DFT results

| Formula | Symmetry | System | Method | Remark | Result | experiment |
|---|---|---|---|---|---|---|
| SbTiO3 | R3m | - | DFT-r2SCAN | - | ρ_calc 5.279 g/cm^3; average nearest-neighbor distance 1.978 angstrom; lattice constant a 5.778 angstrom; c lattice constant 7.103 angstrom; mean Sb-site bond distance (CN = 3) 2.028 angstrom | - |
| Cd5ZnSe6 | R3 | - | DFT-PBE | - | ρ_calc 5.325 g/cm^3; average nearest-neighbor distance 2.599 angstrom; lattice constant a 7.491 angstrom; c lattice constant 21.20 angstrom; mean Cd-site bond distance (CN = 4) 2.679 angstrom | - |
| ScH2F | P4/mmm | - | DFT-PBEsol | - | ρ_calc 1.828 g/cm^3; average nearest-neighbor distance 1.952 angstrom; lattice constant a 3.872 angstrom; c lattice constant 3.997 angstrom; mean Sc-site bond distance (CN = 6) 1.957 angstrom | - |
| ordered LiGaS0.5Se1.5 | P3m1 | - | PBE+D3(BJ) | - | ρ_calc 4.594 g/cm^3; average nearest-neighbor distance 2.437 angstrom; lattice constant a 3.714 angstrom; c lattice constant 12.78 angstrom; mean Li-site bond distance (CN = 4) 2.436 angstrom | - |
| NbSnSe2Te2 | P2/m | - | rev-vdW-DF2 | - | ρ_calc 6.263 g/cm^3; average nearest-neighbor distance 2.718 angstrom; lattice constant a 6.268 angstrom; length of lattice vector b 3.649 angstrom; c lattice constant 7.248 angstrom; conventional-cell β 92.15 degrees | - |
| Ga2SbCl | P-6m2 | - | rev-vdW-DF2 | - | ρ_calc 4.335 g/cm^3; average nearest-neighbor distance 2.619 angstrom; lattice constant a 3.657 angstrom; c lattice constant 19.62 angstrom; mean first-shell distance at the Ga site 2.658 angstrom | - |
| Sr2ZrTiO6 | P4/mmm | - | DFT-r2SCAN | - | ρ_calc 5.164 g/cm^3; average nearest-neighbor distance 2.143 angstrom; lattice constant a 4.052 angstrom; c lattice constant 8.036 angstrom; mean Sr-site bond distance (CN = 12) 2.858 angstrom | - |
| NaVPO5 | C2/c | opposite spins on successive (001) layers | DFT-r2SCAN | - | ρ_calc 3.542 g/cm^3; average nearest-neighbor distance 1.695 angstrom | - |
| SbFeO3 | R3c | opposite spins on successive (0001) layers | DFT (LDA) | - | ρ_calc 6.529 g/cm^3; average nearest-neighbor distance 1.951 angstrom | - |
| ordered MnTe0.75Se0.25 | Pm-3m | - | DFT-PBEsol | not the ground state | ρ_calc 6.665 g/cm^3; average nearest-neighbor distance 2.769 angstrom; lattice constant a 5.537 angstrom; mean Mn-site bond distance (CN = 6) 2.769 angstrom | - |
| MnSeO4 (manganese selenate) | Cmcm | non-spin-polarized | DFT-PBEsol | - | ρ_calc 4.952 g/cm^3; average nearest-neighbor distance 1.772 angstrom | MnSeO4 (α, NiSO4 type, Cmcm): density = 4.175 g/cm³ (X-ray density) |
| bcc vanadium | - | biaxially strained by +1.5% in the (110) plane | DFT-PBEsol | - | ρ_calc 6.475 g/cm^3; average nearest-neighbor distance 2.540 angstrom; minimum distance from V to its nearest neighbors 2.540 angstrom; longest V–X distance (X = first-shell neighbor) 2.601 angstrom; lattice strain perpendicular to the (110) planes -2.083 % | unstrained V (bcc, Im-3m): density = 5.96 g/cm³ (298 K) |